Crystal; Space group; Case; Functional; E_vac − E_VBM [eV]; experimental value
SrCaZnSb₂; Cmc2₁; (0 1 0) surface plane, top layer Sr, then Sb, from the bulk band edges; r2SCAN+rVV10; 2.6; -
CuO; P4₂/mmc; (1 0 1) surface plane, top layer O, then 2 Cu, from the bulk band edges; HSE06; 6.4; CuO (monoclinic, C2/c): ionisation energy 5.42 eV
phenacite-type Ge₃N₄; -; (0001) surface plane, top layer Ge₃N₄, then Ge₃N₄, from the bulk band edges; r2SCAN; 6.3; -
Ca3MgTe4; P4/mmm; (001) surface, ending in MgTe over CaTe, from the bulk band edges; HSE06; 5.7; -
ZrVO₄; I4₁/a; (1 0 1) surface plane, top layer ZrO, then O, from the bulk band edges; r2SCAN+U; 4.0; -
NiPtF₆; R3̄; (0001) surface plane, top layer a half layer of Ni, then 3 F, from the bulk band edges; HSE06; 11.2; -
CuGeF₆; P1̄; (1 0 1̄) surface plane, top layer F, then 2 F, from the bulk band edges; r2SCAN; 8.2; -
TlAlI4; P21/c; (001) surface, ending in I over I and TlAl, from the bulk band edges; HSE06; 7.1; -
Sr₃Pt₂O₆; C2/c; (0 0 1) surface plane, top layer Sr, then O, from the bulk band edges; HSE06; 4.1; -
RuGa₃; P4₂/mnm; (1 0 0) surface plane, top layer a half layer of Ga, then RuGa₂, from the bulk band edges; HSE06; 4.8; -
CaZrTeO₆; P3̄1c; (101̄2) surface plane, top layer O, then O, O and O, from the bulk band edges; r2SCAN; 7.7; -
CsVF₄; P2/c; (0 1 0) surface plane, top layer Cs, then Cs and 4 F, from the bulk band edges; HSE06; 4.6; -
BiCuMgS3; P21/m; (100) surface, ending in S over Mg, from the bulk band edges; HSE06; 5.2; -
La₅Ir₂O₁₂; C2/m; (1 1 2̄) surface plane, top layer O, then IrO₄, from the bulk band edges; r2SCAN; 4.2; -
Ba2MnTaO6; I4/mmm; (001) surface, ending in MnTaO4 over O, from the bulk band edges; HSE06; 6.4; -
BaCuSi₂P₃; P2₁/m; (0 1 0) surface plane, top layer SiP, then SiP, from the bulk band edges; r2SCAN; 5.2; -